Simulation summary

RPBE on rescaled rev-vdW-DF2 geometries gives Ge_Ti defect at a depth of 2.8 Å in Si/Ti-terminated C54-TiSi2(131) (germanium atom shifts off its nominal site on relaxing, crystal axes a < b < c) (remark: the same calculation in rev-vdW-DF2 missed its lab check on pure metals; metastable, as a structure with a displaced host atom lies lower) an E_sub (Ge replacing Ti, solid Ge and Ti as references) of 3.86 eV and a solute segregation energy (zero at the corresponding site 4.6 Å deep, negative where this site is more stable) of 0.01 eV.